surface reaction CH3CH(CH3)OH* → CH3C(CH3)OH* + H* over Ru(0001) at a chd coverage of 1.9 per nm², 1.59 nm² cell, chd: 1,3-cyclohexadiene by harmonic transition-state theory on optB88-vdW//rev-vdW-DF2 (remark: the same calculation in rev-vdW-DF2 missed its lab check on clean surfaces' barriers; any barrier to entering the layer is left out; may be too fast, as any rise to the separated fragments isn't counted) -> log10 γ (reaction probability per gas-phase collision with the surface, no blocking by the layer, 300 °C) -3.7
wurtzite BeO in P63mc, B on Be's site next to interstitial H, charge 0, Cs symmetry, local vibrational mode: the 3rd highest of 3, a bend or wag of H across its bond to B by RPBE at r²SCAN's lattice -> mode frequency (harmonic) 1633 cm-1